- hexagonal MnCoGe (P63/mmc), Al-for-Ge substitution (Al_Ge), substituted fraction x = 1/12: HSE density of states within about 0.4 eV of the Fermi energy 0.281 states/eV per atom, spin polarization near E_F -26.79 %, total spin magnetic moment of the cell 56.57 μB, maximum atom-resolved spin moment 3.912 μB
- Al1 As3 Ga2 (C2), (100)-oriented surface, t_film = 18.0 Å: HSE theoretical smallest direct gap 1.545 eV
- F4 Pd1 (Fdd2), O-for-F substitution (O_F) (1-fold site), doped with 3.12% oxygen: r2SCAN+rVV10 total spin magnetic moment of the cell 1 μB, maximum atom-resolved spin moment 0.845 μB
- Sr3Cu2O7 (I4/mmm), Ca substituting for Sr (9-fold site), 1 in 12: r²SCAN density of states within about 0.4 eV of the Fermi energy 0.484 states/eV per atom
- C2 Pt1 U2 (I4/mmm), neutral Pt monovacancy (V_Pt), 25-site supercell, all Δμ = 0 relative to the elemental phases: SevenNet-l3i5 (machine-learned potential) formation energy E_f 1.77 eV
- Au1 Ba1 Sn1 (P63/mmc): GGA-PBEsol density of states within about 0.4 eV of the Fermi energy 0.806 states/eV per atom
- As2 Bi1 Lu3 Sb1 Y1 (Pm): GGA-PBEsol ΔE_f -1.19 eV per atom
- K1 Sc1 Se1 Te1 (R3m), neutral Sc-on-K antisite (Sc_K), supercell of 28 atoms: r²SCAN average displacement of first-nearest-neighbor atoms away from the defect site -0.112 Å, largest atomic shift in the host crystal 0.114 Å
- Hf2 Mg1 O5 (Cmc21), neutral H interstitial (H_i), supercell of 32 atoms: HISS theoretical widest band gap in the vicinity of the Fermi level 4.759 eV, theoretical E_LUMO − E_HOMO 1.436 eV, total spin magnetic moment of the cell 1 μB, maximum atom-resolved spin moment 0.098 μB
- Al4 Ge2 Y3 (P31m), Ga-for-Ge substitution (Ga_Ge), substituted fraction x = 1/6: r²SCAN length of lattice vector a 7.104 Å, cell parameter along the c axis 4.185 Å, average bond length at the dopant site (9 nearest neighbors) 2.908 Å, relative change in volume per atom 0.253 %
- Ca1 Ge1 Pd1 (P21/c): HSE theoretical band gap 0.00 eV
- Ag2 Ca1 (Imma), neutral Ca monovacancy (V_Ca), supercell of 24 atoms: optB88-vdW density of states within about 0.4 eV of the Fermi energy 0.367 states/eV per atom
- Al1 Ga2 In1 Sb4 (P-4m2), Pb-for-In substitution (Pb_In), substituted fraction x = 1/4: GGA-PBEsol theoretical E_LUMO − E_HOMO 0.000 eV
- O8 Sr1 Ti4 (R-3m), La-for-Sr substitution (La_Sr), substituted fraction x = 1/4: LDA density of states within about 0.4 eV of the Fermi energy 0.597 states/eV per atom
- K1 Li1 Te2 Zn1 (I-4m2), (100)-oriented surface, t_film = 17.3 Å: HSE theoretical smallest direct gap 2.131 eV
- Al1 Hf1 Pt5 (P4/mmm): r²SCAN density of states within about 0.4 eV of the Fermi energy 0.325 states/eV per atom
- güggenite (MgCu2O3): WC density of states within about 0.4 eV of the Fermi energy 0.355 states/eV per atom
- Cs1 Se1 Te1 Ti1 (Cc): SevenNet-0 (machine-learned potential) ΔE_f -1.14 eV per atom
- Ba1 Co2 Ga5 (Immm), (100)-oriented surface, t_film = 6.1 Å: GGA-PBEsol WF 3.69 eV
- LaYO2 (R-3m), (11-20) surface, 13.4 Å film: GGA-PBEsol WF 2.37 eV
- Ag1 F2 (I4/mcm), (100)-oriented surface, t_film = 8.3 Å: r²SCAN average nearest-neighbour interatomic distance 2.018 Å, film thickness measured between the outermost atomic centers 7.326 Å, closest atom–atom distance 1.956 Å
- La1 P2 Rh2 (I4/mmm): GGA-PBEsol density of states within about 0.4 eV of the Fermi energy 0.390 states/eV per atom
- Cu1 Ge2 Sr1 Zn1, (100) thin film, slab thickness of about 9 Å, indexed in the ordered cell, Zn atoms nearest the surface replaced with Cd: r²SCAN density of states within about 0.2 eV of the Fermi energy 0.466 states/eV per atom
- Bi1 Ga1 Sb2 Se6, neutral Se-on-Sb antisite (Se_Sb) (6-fold site) in a sheet, supercell of 20 atoms: LDA (remark: doubtful) WF 5.68 eV